With r²SCAN+rVV10, we obtain for Ir4 Ra3 Sn4(110) in I-43m (same facet, different termination) a surface energy of 1.02 J/m².